When the band of the symmetric Si-H stretch of SiH2 bonded to Si (one mode per cell) at the reacting site after the step Si2H6(g) → Si2H5* + H* (at the two atoms of one dimer (bare Si and bare Si)) on clean (2 × 1) Si(001) surface (2.4 nm² supercell) is calculated with r²SCAN+rVV10 (remark: not checked against measurements; the product may have lower forms), the infrared intensity (per cell, field normal to the surface) is 4.6 km/mol.
We ran rev-vdW-DF2 on the band of the O-C stretch of CH3 bonded to O (the 3rd highest in wavenumber of 3 such; one mode per cell) at the reacting site before the step O-Hf(OMe)3* + H2O → O-Hf(OH)(OMe)2* + MeOH (earlier: Hf(OMe)4 monomer binds at O-H and loses OMe as MeOH) on α-cristobalite SiO2(101) with 4.9 single silanols per nm² (1.6 nm² cell) (remark: not checked against measurements) and found that its infrared intensity (per cell, field normal to the surface) is 0.5 km/mol.